RhSn2 (I4/mcm, tetragonal), (101) surface, 6.4 Å thick; DFT (PBEsol); work function Φ: 4.37 eV
Ti5Co6Ni (Immm, orthorhombic), (001) surface, 11.8 Å thick; hybrid DFT (HSE06); work function Φ: 4.52 eV
Sr2MgAu (P4/mmm), (110) surface, 16.1 Å film; TASK; work function Φ: 1.88 eV
Au3Ag3Ga (P63/m, hexagonal), (10-10) surface, 13.1 Å thick; DFT (PBEsol); work function Φ: 4.71 eV
SrMgAg (Pnma), (001) surface, 8.8 Å film; r²SCAN+D4; work function Φ: 2.54 eV
ScCu2Si (Cmcm), (001) surface, 6.3 Å film; DFT (PBEsol); work function Φ: 4.06 eV
ZrPdSn (Pnma, orthorhombic), (010) surface, 9.0 Å thick; vdW-DF2; work function Φ: 4.64 eV
Ti2Co6B (Fm-3m), (111) surface, 12.5 Å film; DFT (PBEsol); work function Φ: 5.23 eV